PbSnO2, free-standing 2D crystal, ε = +1.5% along the shortest lattice translation, zero transverse strain by PBEsol => elastic strain energy 0.696 meV atom⁻¹, 2D uniaxial stress σ (positive in tension) 0.484 N/m
rocksalt TiN (space group No. 225), +2.4% (001) biaxial strain by SevenNet-l3i5 (machine-learned potential) => elastic strain energy 17.79 meV atom⁻¹, average in-plane stress (tensile positive) 11.99 GPa